Simulation summary

According to MACE-MPA-0 (machine-learned potential), rhombohedral Ta4W (space group R-3m, No. 166) has an energy of formation of -0.04 eV per atom.
At the RPA@PBEsol level, cubic CuMoNbTi (space group F-43m, No. 216) (remark: doubtful: it includes the strain energy of another functional's geometry) shows an energy of formation of 0.01 eV per atom.
In experiments on PV (P63/mmc), the formation enthalpy is -255.2 kJ/mol (298 K, relative to red phosphorus). According to r²SCAN, orthorhombic PV (space group Cmcm, No. 63) has an energy of formation of -0.67 eV per atom.
At the GGA-PBEsol level, orthorhombic Cs3Ni2O4Rb (space group Amm2, No. 38) shows an energy of formation of -1.13 eV per atom.
At the HSE level, Al2P (space group P-3m1) shows an energy of formation of 0.13 eV per atom.
According to PET-OMat-S (machine-learned potential), triclinic AlB2GaIn2Sb6 (space group P1, No. 1) has an energy of formation of 0.16 eV per atom.
According to AM05, orthorhombic Rh3V2 (space group Immm, No. 71) has an energy of formation of -0.35 eV per atom.
According to BLYP+D3, POCl (space group P4/nmm) has an energy of formation of -0.59 eV per atom.
According to PET-OMat-S (machine-learned potential), Heusler Au2InY (space group Fm-3m, No. 225) has an energy of formation of -0.73 eV per atom.
At the PET-OMAD-S (machine-learned potential) level, trigonal Al6AsSb5 (space group P3m1, No. 156) shows an energy of formation of -0.15 eV per atom.
At the GGA-PBEsol level, CaCu2Zn2 (space group I4/mmm) shows an energy of formation of -0.13 eV per atom.
According to HSE, hexagonal GaNi2Sb (space group P-6m2, No. 187) has an energy of formation of -0.31 eV per atom.
According to LDA, monoclinic BaMgO6WY (space group Cm, No. 8) (remark: doubtful: it includes the strain energy of another functional's geometry) has an energy of formation of -3.02 eV per atom.
At the HSE level, monoclinic ordered Rb0.5Na0.5O3 (space group C2/m, No. 12) shows an energy of formation of -0.26 eV per atom.
According to r²SCAN, Ba2LaTaO6 (space group C2/m) has an energy of formation of -3.43 eV per atom.
According to PET-OMat-S (machine-learned potential), rhombohedral S12TeY6 (space group R-3, No. 148) has an energy of formation of -1.59 eV per atom.
At the PET-OMAD-S (machine-learned potential) level, orthorhombic N3Nb4 (space group Cmmm, No. 65) shows an energy of formation of -1.16 eV per atom.
At the RPA@r²SCAN level, cubic VW (space group Fd-3m, No. 227) shows an energy of formation of -0.06 eV per atom.
According to PBEsol+D3(BJ), monoclinic AgS2 (space group Cc, No. 9) (remark: doubtful: it includes the strain energy of another functional's geometry) has an energy of formation of -0.06 eV per atom.
According to optB88-vdW, Ca2Rh2Zn (space group Immm) (remark: doubtful: it includes the strain energy of another functional's geometry) has an energy of formation of -0.56 eV per atom.
According to r²SCAN, monoclinic ordered LaAl0.25Ga0.75 (space group Cm, No. 8) has an energy of formation of -0.63 eV per atom.
According to PET-OMAD-S (machine-learned potential), tetragonal AgCaSi2Zn (space group I-4m2, No. 119) has an energy of formation of -0.36 eV per atom.
At the AM05 level, orthorhombic ordered PtGe0.5Si0.5 (space group Pmn2_1, No. 31) shows an energy of formation of -0.62 eV per atom.
At the HSE level, trigonal NbO9Sn2Sr3 (space group P-3m1, No. 164) shows an energy of formation of -2.39 eV per atom.
According to LDA, tetragonal Br5ClCs2Ru (space group I4mm, No. 107) (remark: doubtful: it includes the strain energy of another functional's geometry) has an energy of formation of -1.30 eV per atom.
According to SevenNet-l3i5 (machine-learned potential), rhombohedral AlNTi2 (space group R3m, No. 160) has an energy of formation of -1.19 eV per atom.
At the r²SCAN+rVV10 level, TaZrN2 (space group Pmc21) (remark: doubtful: it includes the strain energy of another functional's geometry) shows an energy of formation of -1.28 eV per atom.
According to LDA, cubic BiCu3Se4 (space group P-43m, No. 215) has an energy of formation of -0.14 eV per atom.
According to HSE, orthorhombic ordered Ta3.5Nb0.5Pt (space group Amm2, No. 38) has an energy of formation of -0.28 eV per atom.
At the BEEF-vdW level, Ta2WGe2Si4 (space group C222) shows an energy of formation of -0.25 eV per atom.
In the lab, ZnTiO3 (R-3) shows a formation enthalpy of -309.1 kcal/mol (298 K). At the SOGGA level, LiNbO3-type ZnTiO3 (space group R3c) shows an energy of formation of -2.41 eV per atom.
According to r²SCAN+rVV10, orthorhombic Au3GaSr2 (space group Pmm2, No. 25) (remark: doubtful: it includes the strain energy of another functional's geometry) has an energy of formation of -0.74 eV per atom.